Calculated properties

4H-SiC(000-1) with a single hydrogen atom chemisorbed on each first-layer C atom, etch step (*Si)CH3 + H(g) → *Si• + CH4(g) (H• breaking the last C-Si back bond, from the C side; once the site has reacted with 2 H2), 0.98 nm² supercell by RPBE//r2SCAN+rVV10 (remark: r2SCAN+rVV10 missed its lab check on barriers; a lower path may exist; on the hexagonally stacked one of this polytype's two terraces; semilocal DFT tends to lower or remove radicals' barriers) → activation energy Ea with respect to the adsorbed reactant state 0.16 eV, transition state energy ETS referenced to the free reactants 0.22 eV, effective barrier (largest energy rise from an earlier to a later state along the pathway, including desorption) 0.22 eV
the reaction AlH3(N(CH3)3)* → AlH3* + N(CH3)3* on Al-terminated Ni2Al3(10-11) by harmonic transition-state theory on rev-vdW-DF2 (remark: this method missed its lab check on barriers; the barrier may be too low, as DFT didn't follow the whole path) → log₁₀ of the forward rate constant kf (s⁻¹) at 200 °C 3.4, log₁₀ of the forward rate constant kf (s⁻¹) at 300 °C 5.3, log₁₀ of the forward rate constant kf (s⁻¹) at 400 °C 6.5, lg(k_rev/s⁻¹) at 300 °C, site-normalised, unit coverages 4.9, log10 γ at 300 °C, γ = reaction probability per gas-surface collision 0.0
adsorbed Al(CH3)3F on the Al-terminated ZrAl3(110) slab in the D0₂₃ structure by optB88-vdW//rev-vdW-DF2 (remark: the same calculation in rev-vdW-DF2 missed its lab check) → formation energy relative to Al(s), CH4(g), HF(g) and H2(g) -1.22 eV
α-cristobalite SiO2(101) surface with 4.9 single silanol groups per nm², band of the Si-O stretch of O bonded to Hf and Si (mixed with the antisymmetric Hf-O stretch of O bonded to Hf and Si; the lower in wavenumber of 2 such; one mode per cell) at the reacting site after the step Hf-O-H* + SiMe3(NMe2) → Hf-O-SiMe3* + HNMe2 (earlier: HfCl4 binds at O-H and loses Cl as HCl, then H2O replaces the grafted group's Cl with OH, releasing HCl (three times)), 1.6 nm² supercell by DFT (PBEsol) (remark: not checked against measurements; another conformer than in r2SCAN+rVV10; a dipole slope is far from the other methods'; the product may have lower forms; rough, from few k-points) → sum of the two in-plane components of the infrared intensity per cell 280 km/mol
O vacancy with added H near the amorphous ZrO2/amorphous Al2O3 interface, a-ZrO2 side of interface 1, d = 5.4 Å by r2SCAN meta-GGA (remark: one site in one model; includes a wider rearrangement of the stack; its depth differs with its charge; not checked against measurements) → energy released on binding a free H atom, with the defect in charge state 0 both before and after 3.13 eV, energy required to remove the H atom to a free atom, with the Fermi level at the CBM of amorphous ZrO2 3.63 eV
h-BN (monolayer, free-standing), defect: Ru_B by r2SCAN+rVV10 (remark: such values missed their lab check) → (0/1+) donor level above the valence band 0.22 eV, vacuum-aligned ε(+1/0) -5.82 eV, (1−/0) acceptor level above the valence band 3.57 eV, vacuum-aligned ε(0/-1) -2.47 eV
aqueous-phase Si–N bond scission by F⁻/NH4⁺ in the SiN_x model cluster Si(NHSiH3)(OH)2-NHSiH3, 3 extra explicit H2O, [preassociated etchant] = 1 M, associative mechanism by PBE0-D3(BJ)/SMD//B3LYP-D4 (remark: this method missed its lab check; the change with temperature is unreliable; ωB97M-V's Si-N barriers are far below those from measured etch rates) → log10 k (Eyring, per bond, k in s⁻¹, 80 °C, 1 M preassociated etchant) 4.1
ordered Mg0.5Zn0.5Se (space group P-4m2, no. 115), N incorporated on the Se sublattice, ordered alloy by HSE06 hybrid DFT → shortest N–Se bond length, q = +1 1.98 Å, displacement of N from the lattice site in charge state +1 1.26 Å
clean (0001) surface of β-Si3N4, surface N atom (bonded to 2 Si, and to C of the adsorbate; 0.3 Å below the adsorbate-free surface's top heavy atom) beside intact adsorbed C2H4, at a coverage of 0.67/nm² by r2SCAN ΔSCF on r2SCAN+rVV10 geometries (remark: its lab check passed, but had no case like this; the surface is metastable, as it has a lower form) → N 1s binding energy (referenced to the vacuum level of the adsorbate-free surface, calibrated to one measured line) 404.03 eV, N 1s binding energy shift relative to the substrate peak 1.39 eV, N 1s XPS shift due to initial-state effects, measured from the substrate's own peak 1.38 eV, final-state contribution to the N 1s core-level shift relative to the substrate peak 0.01 eV
α-aluminum oxide (space group R-3c, no. 167), Be incorporated on the Al sublattice, charge 0, spin 1/2, about C1 symmetry, nucleus: Al with 6 O at 1.86 to 2.00 Å, 2.0 Å from the atom with the most spin by PBEsol on HSE06 geometries → ²⁷Al quadrupolar coupling constant 2.92 MHz, ∫(ρ↑ − ρ↓) dV over the atom's Voronoi cell -0.004 electrons
dissociation of adsorbed N2H4 to adsorbed NH2NH and H on Ru(10-15) with 1.8 preadsorbed acetylacetonate ligands per nm², 1.69 nm² cell, acac: acetylacetonate by harmonic transition-state theory on rev-vdW-DF2 (remark: this method missed its lab check on clean surfaces' barriers) → log₁₀ of the forward rate constant kf (s⁻¹) at 200 °C 6.1, log₁₀ of the forward rate constant kf (s⁻¹) at 300 °C 7.3, log₁₀ of the forward rate constant kf (s⁻¹) at 400 °C 8.2, lg(k_rev/s⁻¹) at 300 °C, site-normalised, unit coverages 4.7
hydroxylated monoclinic ZrO2(-111), with 4.5 bridging OH per nm², surface Zr atom (bonded to 6 O and H; 1.6 Å below the adsorbate-free surface's top heavy atom) beside intact adsorbed SiHMe3, coverage 0.75 per nm² by r2SCAN+rVV10 → d_min(Zr–O) 2.00 Å, distance from Zr to its farthest bonded O neighbor 2.32 Å, bonded Zr–H distance 2.26 Å
amorphous In-Ga-Zn-O (In:Ga:Zn = 3:1:1), Zn atom (bonded to 5 O; to 4 O without the defect; 3.68 Å from the defect) at an O vacancy with one H 3.6 Å away (charge -1; as H on metal; the missing O was bonded to 2 In and 1 Zn; the metals nearest to the vacant site are In at 1.6 Å, In at 2.1 Å, In at 2.2 Å, Zn at 2.6 Å and Zn at 3.1 Å) by r2SCAN meta-GGA (remark: such values missed their lab check; a learned potential made the glass; it may ionize in a larger cell; metals trap two of the electrons, and in HSE06 such forms are almost never as stable as charge +1) → C_Q (e²qQ/h) of ⁶⁷Zn -15.4 MHz, quadrupolar asymmetry 0.75
rutile titania, Ga incorporated on the Ti sublattice, total magnetic moment 1 μB for q = 0 and 0 μB for q = -1 by HSE06 hybrid DFT (remark: depends on the cell's size; such barriers missed their lab check, and real ones can be far lower) → classical electron trapping barrier from configuration-coordinate potential energy curves, defect charge 0 before capture 0.72 eV
rhenium (space group P63/mmc, no. 194), free-standing [10-10] NW (diameter 0.77 nm), longitudinal transport at 300 K, 15 atoms per period, from projections onto atom-centered spheres by r2SCAN meta-GGA → fraction of the ballistic conductance carried by undercoordinated atoms 96.0 %
baddeleyite-type hafnia, defect pair of S incorporated on the O sublattice and In incorporated on the Hf sublattice, charge +1, on the O site with 3 Hf at 2.04 to 2.14 Å, atom: In with 6 O at 2.05 to 2.47 Å and 1 S at 2.42 Å, part of the defect by r2SCAN meta-GGA → ground-state q_Bader(In) 1.90 e